{"compound": "amorphous In2O3", "system": "O atom (bonded to 4 In; 3.91 Å from the defect) at an O vacancy (charge 0; the missing O was bonded to 4 In; nearest metals In at 1.6 Å, In at 2.1 Å, In at 2.1 Å and In at 2.7 Å)", "method": "r²SCAN", "remark": "such values missed their lab check; a learned potential made the glass; it may ionize in a larger cell; the sign means little, as η is near 1", "oxygen-17 quadrupolar coupling C_Q [MHz]": -1.99, "electric field gradient asymmetry parameter": 0.92}